Calculated properties

- InGaZnO4 in the amorphous phase, O atom (bonded to 1 In, 1 Ga and 1 Zn at 1.80 to 2.13 Å), quenched structure 7, no defects: HSE06 on r²SCAN geometries (remark: such values missed their lab check; a learned potential made the glass) ¹⁷O quadrupolar coupling constant C_Q 4.49 MHz